Computed values

compound, case, theory, remark, ground-state QTAIM charge of Hf [e], "Bader charge on core-ionised Hf, counting the hole's positive charge [e]"
"aminated monoclinic HfO2(001), with 3.8 bridging NH2 and 3.8 bridging OH per nm²", "surface Hf atom (bonded to 6 O; 1.7 Å below the adsorbate-free surface's top heavy atom) beside adsorbed atomic O, coverage 0.95 per nm²", r2SCAN on r2SCAN+rVV10 geometries, "the surface is metastable, as it has a lower form; at best metastable, as a reacted form is lower; a bond of the surface opens", 2.61, 2.75